Compound & Space group & System & Method & Energy relative to the unstrained cell [meV/atom] & Mean in-plane stress, positive in tension [GPa] \\
\hline
K$_{2}$PbSiTe$_{4}$ & C2/m & +1.5% equibiaxial strain in (001) & MACE-MPA-0 (machine-learned potential) & 2.146 & 0.644 \\